Calculations on a surface Mg atom (bonded to 5 O, and to N of the adsorbate; 0.2 Å above the adsorbate-free surface's top heavy atom; one of 3 alike) beside intact adsorbed Sn(NMe2)4 on bare MgO(100) (coverage 0.71 per nm²) with r²SCAN on r²SCAN+rVV10 geometries yield a Q_Bader of Mg (ground state) of 1.68 e and a Bader charge of Mg with the core hole (hole charge included) of 2.26 e.